Simulation summary

Formula & Symmetry & Case & Method & Result \\
\hline
ordered CdAs$_{0.5}$P$_{0.5}$ & #14 & temperature: 900, bands: hse06, carriers: electrons, doping: 19 & AMSET without the carriers' screening of phonons (r²SCAN's bands fitted to HSE06's, with spin-orbit coupling) & μ$_{e}$ (AMSET, 900 K) 46 cm²/Vs; AMSET electron mobility along the second-best axis at 900 K 50 cm²/Vs; POP share of the total electron scattering rate at 900 K (pure crystal) 92 %; polar optical phonon scattering rate of electrons in the pure crystal at 900 K 102.1 per ps; μ$_{e}$ (n = 10¹⁹ cm⁻³, 900 K, AMSET) 43 cm²/Vs; electrical conductivity at an electron concentration of 10¹⁹ cm⁻³ and 900 K (AMSET) 69 S/cm \\
Mg2Zn3O8H8Br4Cl2 & P-1 & - & hybrid DFT (HSE06) & calculated min. direct gap 2.95 eV; calculated band-gap energy (incl. SOC) 2.79 eV \\